SiMe3(OMe) adsorbed on α-cristobalite SiO2(101) with 4.9 single silanols per nm² (coverage 0.61 per nm², intact) was studied in rev-vdW-DF2//r2SCAN+rVV10 (remark: the same calculation in r2SCAN+rVV10 missed its lab check), where its adsorption energy (negative if bound) equals -0.79 eV.